Simulation summary

formula	space group	case	theory	remark	result
In2SeS	R3m	at 6 GPa	PBE+D3(BJ)	-	change in volume -12.27 %
GeSiCSn	R3m	-	PET-OMAD-S (machine-learned potential)	-	volume 17.8 Å³ per atom
ordered Cd<sub>0.25</sub>Hg<sub>0.75</sub>Te	P-43m	-	DFT-r2SCAN	-	bulk modulus 40 GPa
HfGe2TiO8	C2/m	-1% biaxial strain in the (010) plane	DFT-PBEsol	-	calculated smallest direct gap 1.426 eV
titanium orthosilicate	Pmn2<sub>1</sub>	-	DFT-r2SCAN	-	formation energy -3.08 eV per atom
Cd4Zn4Te7Se	P3m1	-	Stillinger-Weber (force field)	-	shear modulus (Hill average) 22.11 GPa; Young's modulus (Hill average) 57.91 GPa; elastic constant C11 83.93 GPa; elastic constant C12 36.97 GPa; elastic constant C13 32.94 GPa; elastic constant C33 83.17 GPa
Ni<sub>12</sub>Pr<sub>2</sub>As<sub>7</sub>	P-6	-	DFT-PBE	-	volume 14.2 Å³ per atom
AlIn<sub>3</sub>Sc<sub>4</sub>N<sub>8</sub>	Pm	-	MACE-MPA-0 (machine-learned potential)	-	volume 11.7 Å³ per atom
As<sub>2</sub>Sb<sub>2</sub>Se<sub>3</sub>Te<sub>3</sub>	Cm	-	rev-vdW-DF2	-	calculated smallest direct gap 0.194 eV
NbScSr<sub>2</sub>O<sub>6</sub>	I4/m	uniaxial strain ∥ [100]: +1.5%	LAK	doubtful	hole mass (harmonic mean over directions) 2.064 m_e
Sn3Si7	R3m	+1% uniaxial strain along [11-20]	DFT-PBEsol	-	lattice constant a 4.075 Å; lattice constant c 49.96 Å; density 3.806 g/cm³; mean distance to the nearest neighbour 2.414 Å; shortest distance from Sn to its first shell of neighbours 2.539 Å; longest distance from Sn to its first shell of neighbours 2.809 Å
technetium(IV) oxide	Fm-3m	-	DFT-r2SCAN	-	density of states within about 0.2 eV of the Fermi level 1.253 states/eV per atom; mean Fermi velocity 1.772 10⁵ m/s